Simulation summary

Within r²SCAN, Ga₅Mn (space group I4/mcm) is found to have a maximum ρλ over the transport axes of 17.2 ×10⁻¹⁶ Ω m². BiZnTi₆ (space group P6̄m2) was studied in r²SCAN, where its maximum ρλ over the transport axes equals 38.9 ×10⁻¹⁶ Ω m² and its current spin polarization equals 17 %.